Calculated properties

crystal & symmetry & system & theory & remark & computed VBM–CBM gap [eV] \\
\hline
titanium triselenide & Cmcm, No. 63 & on the lattice of TiS3 & GFN1-xTB (tight binding) & doubtful: it relaxed to a cell whose proportions differ from the given one's by over 8% & 0.00 \\